DFT-r2SCAN run on Na2CrF4 (space group P21/c), (010) facet, thickness t = 18.7 Å finished: ionization energy = 2.8 eV
r²SCAN-L run on Ti5TaSb2 (space group P-4m2) finished: density of states within about 0.4 eV of the Fermi level = 1.365 states/eV per atom
DFT (LDA) run on In2AlP3 (space group C2221) finished: calculated widest gap near the Fermi level = 1.364 eV, calculated gap between filled and empty levels = 1.364 eV
DFT-r2SCAN run on ordered Cs0.5Rb0.5AgS3 (space group C2) finished: volume = 28 Å³/atom
DFT-PBEsol run on TaTi4C5 (space group I4/m) finished: bulk modulus = 284 GPa
HISS+SOC run on Pb2CdSnS4 (space group Pmm2), neutral point defect Sn_Pb (site 2 of 2), 32-atom supercell finished: calculated gap between filled and empty levels = 0.193 eV
DFT (LDA) run on Si (space group P21/m), point defect B_Si (site 7 of 9), 1/36 substitution finished: calculated widest gap near the Fermi level = 0.701 eV, calculated gap between filled and empty levels = 0.000 eV; vs experiment: undoped Si (phase not stated): band gap = 1.12 eV (298 K, indirect, bulk)
N12 run on Y2PdGa (space group P4/mmm), (110) surface, 9.9 Å film (remark: doubtful: it includes the strain energy of another functional's geometry) finished: surface energy = 1.2 J/m2
DFT-PBEsol run on Pt3S2Se4, point defect Cl_Se (site 1 of 2) in a sheet, 1/12 substitution finished: substitution energy = 0.4 eV
DFT-r2SCAN run on K2HfTaO6 (space group Fm-3m), point defect Ca_K, 1/8 substitution finished: density of states within about 0.4 eV of the Fermi level = 0.415 states/eV per atom
MS2 run on Mg2Pb3S3Se2 (space group R3m), (11-20) facet, thickness t = 4.0 Å finished: ionization energy = 5.4 eV
DFT (LDA) run on MgCdZnSe3 (space group P63mc), (10-10) facet, thickness t = 3.6 Å (remark: doubtful: it includes the strain energy of another functional's geometry) finished: surface energy = 0.4 J/m2
r²SCAN+D3(BJ)-ATM run on Ba3SiO5 (space group I4/mcm), point defect Ru_Si, 1/4 substitution finished: net spin moment of the cell = 2 μB
DFT-PBEsol run on hexagonal close-packed Al, point defect Au_Al, 1/36 substitution finished: substitution energy = -0.5 eV
DD-r²SCANH run on MgAl2GeO6 (space group C2/c) finished: calculated widest gap near the Fermi level = 6.684 eV, calculated gap between filled and empty levels = 6.684 eV
DFT-HSE06 run on CoAu5, (101) film, about 11 Å thick ({331} on the underlying cubic axes), with Ni for the outermost Au (remark: doubtful) finished: work function = 4.5 eV